Task: estimate the DFT (PBEsol) result for Li substituting for Ni (site 3 of 3) in FeNi6 [I4/mmm] (16.7% Li).
Answer: lattice constant a 2.448 Å, lattice constant c 25.22 Å, mean distance from the doped site to its 12 nearest neighbours 2.557 Å and change in volume per atom 3.006 %